{"formula": "CaMg2NBi", "sg": "P4/mmm", "xc": "PET-OMAD-S (machine-learned potential)", "lowest zone-centre optic mode frequency (negative when imaginary) [cm^-1]": 68.13}
{"formula": "monoclinic CaGeSe2", "sg": "Pm", "xc": "DFT-PBEsol", "lowest zone-centre optic mode frequency (negative when imaginary) [cm^-1]": 64.54}
{"formula": "rhombohedral HgZn3STe3", "sg": "R3m", "case": "keeping the HgCd3STe3 lattice", "xc": "DFT-r2SCAN", "lowest zone-centre optic mode frequency (negative when imaginary) [cm^-1]": -31.45}
{"formula": "triclinic Cu2HgBrCl2I", "sg": "P1", "case": "(001) biaxial strain, ε = +0.8%", "xc": "DFT-r2SCAN", "lowest zone-centre optic mode frequency (negative when imaginary) [cm^-1]": 27.41}